DFT results

1. Fe2Ir (110) (space group C2/m), 7.9 Å film: LDA magnetic moment 2.09 μ_B/atom
2. Mn4Co5Pd (space group P4/mmm): PBEsol magnetic moment 1.67 μ_B/atom
3. WV3Se8 (space group Cm): v2-sregTM magnetic moment 0.19 μ_B/atom
4. Co3Ni2O8 (space group C2/m): PBEsol magnetic moment 0.37 μ_B/atom
5. IrRhCoCu (11-20) (space group P3m1), 5.3 Å film: PBEsol magnetic moment 0.69 μ_B/atom
6. NpPd3 (0001) (space group P63/mmc), 7.1 Å film: PBEsol magnetic moment 0.86 μ_B/atom
7. KPrS2 (space group R-3m): LDA+U magnetic moment 0.00 μ_B/atom
8. CrRh (110) (space group P4/mmm), 7.4 Å film: HSE06 magnetic moment 1.88 μ_B/atom
9. ordered PuSe0.25S0.75 (space group Pm-3m): PBEsol+SOC magnetic moment 2.46 μ_B/atom
10. V4Mn3Mo (space group Im-3m): PBEsol magnetic moment 0.06 μ_B/atom
11. SrMnIrP2 (100) (space group I-4m2), 3.9 Å film: PBEsol magnetic moment 0.69 μ_B/atom
12. Sc4CoCu3 (110) (space group P4/mmm), 11.2 Å film: HSE06 magnetic moment 0.06 μ_B/atom
13. URh2B2C (space group Fmmm): PBEsol magnetic moment 0.30 μ_B/atom
14. MoSn2O6 (001) (space group P42/mnm), 4.9 Å film: HISS magnetic moment 0.00 μ_B/atom
15. ScHfSn, (100) slab, about 8 Å thick ({110} on the underlying tetragonal axes), with Ti for the outermost Sc: r2SCAN magnetic moment 0.23 μ_B/atom
16. VMnFeAl (110) (space group F-43m), 4.0 Å film: PBEsol (remark: doubtful) magnetic moment 0.56 μ_B/atom
17. CoNi4 (space group I4/m), (100) surface, 8.2 Å film: PBEsol magnetic moment 0.89 μ_B/atom
18. LiOsF6 (space group R-3), (10-10) surface, 4.6 Å film: WC magnetic moment 0.38 μ_B/atom
19. ScMn3S4 (space group Pm-3m): r2SCAN (remark: not the ground state) magnetic moment 1.75 μ_B/atom
20. HfVS2Se2 (space group Pm): rVV10 magnetic moment 0.18 μ_B/atom
21. Rh2Ni3, (001) slab, about 13 Å thick ({110} on the underlying cubic axes), with Pt for the outermost Ni: r2SCAN magnetic moment 0.71 μ_B/atom
22. SrCoAsO6 (space group P312): PBEsol+SOC magnetic moment 0.22 μ_B/atom
23. NpPd2Si2 (space group I4/mmm), (100) surface, 4.0 Å film: PBEsol (remark: not the ground state) magnetic moment 0.82 μ_B/atom
24. Zr3Fe2Ir (space group P4/mmm): HSE06 magnetic moment 0.40 μ_B/atom